First-principles data

HISS+SOC predicts that the (11-20) BiLaCa2O6 surface (space group R-3, #148) (12.0 Å slab) has a VBM depth below vacuum of 7.0 eV.
HSEsol gives the (100) Cs3H2F surface (space group I4/mmm, #139) (4.3 Å slab) a VBM depth below vacuum of 3.6 eV.
HSE gives the (11-20) Al5P2Sb3 surface (space group R3m, #160) (4.2 Å slab) a VBM depth below vacuum of 5.9 eV.
HISS predicts that the (010) LaBaNO surface (space group Pca2_1, #29) (8.6 Å slab) has a VBM depth below vacuum of 2.3 eV.